Simulation summary

r2SCAN on HSE06 geometries run on w-AlN, Ca_Al–V_N pair, charge +1, spin 1/2, about Cs symmetry, nucleus: Al with 3 N at 1.82 to 1.84 Å, 3.75 Å from the atom with the most spin finished: ²⁷Al C_Q = 24.5 MHz, Voronoi atomic spin population ρ = 0.057 electrons